## gaseous CrO2(OiPr)2, name: diisopropoxodioxochromium
ωB97M-V//ωB97X-D3(BJ) results
change in anion energy upon geometry optimization from the neutral structure: -0.74 eV

## gaseous Cr(CO)4(PF3), name: tetracarbonyl(trifluorophosphine)chromium
ωB97M-V//ωB97X-D3(BJ) results
change in anion energy upon geometry optimization from the neutral structure: -0.33 eV